Simulation summary

## cubic scandium trialuminide (Al<sub>3</sub>Sc) (Pm-3m), Re<sub>Sc</sub> defect
r2SCAN + defect scattering theory results
remark: not checked against measurements
specific residual resistivity (dilute limit): 21.8 μΩ cm per at.%

## cubic cobalt monosilicide (CoSi) (P2<sub>1</sub>3), Mg<sub>Co</sub> defect
r2SCAN + defect scattering theory results
remark: not checked against measurements; only the initial slope, as a whole at.% may add far less; may not be converged with the cell's size
specific residual resistivity (dilute limit): 816 μΩ cm per at.%

## orthorhombic Al<sub>2</sub>Ti (Cmmm), C<sub>i</sub> defect, with the a axis shorter than b
PBEsol + defect scattering theory results
remark: not checked against measurements
orientationally averaged specific residual resistivity (dilute limit): 13.5 μΩ cm per at.%

## cubic molybdenum (Mo) (Im-3m), Ag<sub>Mo</sub> defect
r2SCAN + defect scattering theory results
specific residual resistivity (dilute limit): 6.10 μΩ cm per at.%